With HSE06, we obtain for Ru on Al's site in ScAl7N8 (Cm) (an ordered alloy, on the 2a site with 4 N neighbours at a mean 1.91 Å) (remark: less sure for a partly filled d or f shell; the host's gap may be too narrow) an E(2+/+) - E<sub>VBM</sub> of 1.07 eV, an E<sub>CBM</sub> - E(2+/+) of 4.31 eV, an E(+/0) - E<sub>VBM</sub> of 2.64 eV, an E<sub>CBM</sub> - E(+/0) of 2.73 eV, an E(0/-) - E<sub>VBM</sub> of 3.39 eV and an E<sub>CBM</sub> - E(0/-) of 1.99 eV.
With HSE06, we obtain for C incorporated on the O sublattice in monoclinic hafnia (3-fold Hf-coordinated O site, mean distance 2.08 Å, total magnetic moment 0 μB for q = +4 and 1 μB for q = +3, metastable configuration for q = +3) (remark: it has rearranged away from the named sites) an E(4+/3+) - E<sub>VBM</sub> of 2.94 eV and an E<sub>CBM</sub> - E(4+/3+) of 2.78 eV.
Calculations on B on Si's site in β-Si3N4 (P63/m) with DD-RSH-CAM (remark: this method missed its lab check) yield an E(0/-) - E<sub>VBM</sub> of 1.57 eV and an E<sub>CBM</sub> - E(0/-) of 5.31 eV.
Calculations on In_Ga in free-standing monolayer GaS with dielectric-dependent range-separated hybrid r2SCAN (remark: the defect holds the carrier little better than the perfect sheet does; such values missed their lab check) yield an E(2+/+) - E<sub>VBM</sub> of -0.38 eV, an E<sub>CBM</sub> - E(2+/+) of 4.68 eV, a charge-state transition energy E(+2/+1) on the absolute vacuum scale of -7.72 eV, an E(+/0) - E<sub>VBM</sub> of 0.23 eV, an E<sub>CBM</sub> - E(+/0) of 4.06 eV and a charge-state transition energy E(+1/0) on the absolute vacuum scale of -7.11 eV.